1. Sr2ZnPBi in P21/m: HISS+SOC theoretical energy gap 0.9 eV
2. NaHgF3 in R3c, (11-20)-oriented surface, 5.9-Å-thick slab: hybrid DFT (HSE06) theoretical energy gap 4.2 eV